First-principles data

Q: What does transition-state theory with Eckart tunneling on CCSD(T)//ωB97X-D3(BJ) give for the gas-phase reaction ZrF₃I + HI → ZrF₂I₂ + HF (remark: the same calculation in ωB97M-V missed its lab check on rates; its basis overbinds saddles with such heavy atoms, so the barrier is probably too low)?
A: The log₁₀ of the second-order rate constant (cm³ molecule⁻¹ s⁻¹) in the infinite-pressure limit at 100 °C is -18.0, the log₁₀ of the second-order rate constant (cm³ molecule⁻¹ s⁻¹) in the infinite-pressure limit at 200 °C is -17.0, the log₁₀ of the second-order rate constant (cm³ molecule⁻¹ s⁻¹) in the infinite-pressure limit at 300 °C is -16.3 and the log₁₀ of the second-order rate constant (cm³ molecule⁻¹ s⁻¹) in the infinite-pressure limit at 400 °C is -15.8.

Q: What does r2SCAN molecular dynamics give for the recoil ejection of N from the surface of bare cubic TaN(100) (kick 50° from the outward normal at a random open azimuth to the N atom, which has 5 N-Ta bonds to the surface and is outermost, 0.77 nm² cell at 0 K, one trajectory after a recoil of 11.22 eV)?
A: The mag. moment on the N (atomic spheres, 6.67 fs) is 0.01 μB, the mag. moment on the N (atomic spheres, 13.05 fs) is 0.01 μB, the mag. moment on the N (atomic spheres, 19.12 fs) is 0.60 μB, the mag. moment on the N (atomic spheres, 28.3 fs) is 1.17 μB, the mag. moment on the N (atomic spheres, 39.39 fs) is 1.53 μB and the mag. moment on the N (atomic spheres, 55.92 fs) is 1.73 μB.

Q: What does RPBE on r2SCAN geometries give for vacancy-mediated migration of Si in zirconium carbide in No. 225 (on Zr's site, paired with a vacancy of Zr) (remark: not checked against measurements; a lower path may be missing; activation energies built on it missed their lab check)?
A: The barrier to long-range 3D migration is 4.42 eV and the highest transition-state energy among the impurity hops, referenced to the ground-state impurity–vacancy complex is 2.64 eV.

Q: What does rev-vdW-DF2//r2SCAN+rVV10 give for the reaction H2Se(g) → SeH* + H* (dissociative adsorption; SeH goes to the Ge adatom and H to the Ge rest atom) at an adatom and the nearest rest atom (bare Ge and bare Ge) on adatom-reconstructed clean Ge(111)-2×2 (1.66 nm² cell) (remark: r2SCAN+rVV10 missed its lab check on barriers)?
A: The forward reaction barrier from the adsorbed state is 0.08 eV, the saddle-point energy relative to the separated reactants is -0.23 eV, the reverse barrier height E_b,rev is 0.81 eV and the maximum uphill energy along the reaction pathway, from any state to any later one is 0.08 eV.

Task: estimate the r2SCAN with a full core hole result for an O atom (neighbours Ga at 1.87 Å (which has 4 O), Ga at 1.95 Å (6 O), In at 2.07 Å (5 O)) in amorphous InGaZnO4 (cooled at 3 K/ps) (defect-free, quenched sample 5, 1 eV broadening, energy scale calibrated to ZnO's measured peak) (remark: such values missed their lab check; a learned potential made the glass).
Answer: O K-edge absorption onset at a cross section of 0.25 Mb 532.17 eV, center of mass of the O K-edge XAS spectrum between 528 and 548 eV 538.67 eV, O K-edge XAS peak position (1st of 4 peaks) 535.1 eV, O K-edge XAS peak position (peak 2 of 4) 537.1 eV, E_peak (O K-edge absorption, peak 3 of 4) 540.2 eV and O K-edge NEXAFS peak position (4th of 4) 547.1 eV

Q: What does r2SCAN+rVV10 give for NaCl-type AlN with 8.33% Mg and 8.33% Ge substitution on the cation sublattice (stress-free, one quasi-random Al40Mg4Ge4N48 cell) (remark: this method missed its lab check)?
A: The energy relative to the wurtzite phase is 309.1 meV per formula unit.

Task: estimate the PBEsol result for the 1/2⟨110⟩ 60-degree dislocation in silver in No. 225 (Burgers vector 1/2⟨110⟩, line along ⟨110⟩, glide plane (111), dipole array with cores 25 Å apart) (remark: not checked against measurements; includes a splitting whose width the cell sets).
Answer: E_c at r_0 = b 0.061 eV/Å

Task: estimate the HSE06 ΔSCF on r2SCAN geometries result for a Ga atom (neighbours O at 1.94, 1.95, 1.99, 2.13 and 2.14 Å; H at 1.66 Å; nearest metal Zn at 2.63 Å; 1.66 Å from the defect) at an O vacancy holding two H (charge 0; as two H on metals; the missing O was bonded to 3 Ga and 1 Zn; nearest metals Ga at 1.7 Å, Ga at 2.0 Å, Ga at 2.4 Å, Zn at 2.7 Å and Ga at 3.5 Å) in amorphous In-Ga-Zn-O (In:Ga:Zn = 1:4:1) (remark: not checked against measurements; a learned potential made the glass).
Answer: Ga 2p core-level binding energy shift relative to the Ga average in the defect-free film -0.45 eV